First-principles data

| Formula | Symmetry | System | Theory | Volume [Å³ per atom] |
|---|---|---|---|---|
| strontium calcium hafnium oxide (SrCaHf₂O₆) | P4/mmm, tetragonal | at p = 3 GPa | GGA-PBE | 13.7 |